Computed values

With LDA, we obtain for TaPbSe2 in P-6m2, No. 187 (remark: doubtful) a density of states within about 0.4 eV of the Fermi level of 0.337 states/eV per atom.
With rSCAN, we obtain for L12 Fe3Ni in Pm-3m, No. 221 a density of states within about 0.4 eV of the Fermi level of 0.877 states/eV per atom, a spin polarisation near the Fermi level of -71.14 % and a largest spin moment on one atom of 2.737 μB.